Simulation summary

1. BeSiAsP [I212121]: r²SCAN+rVV10 E<sub>form</sub> -0.36 eV per atom
2. Na<sub>2</sub>InAlS<sub>4</sub> [No. 82]: r²SCAN+rVV10 E<sub>form</sub> -1.23 eV per atom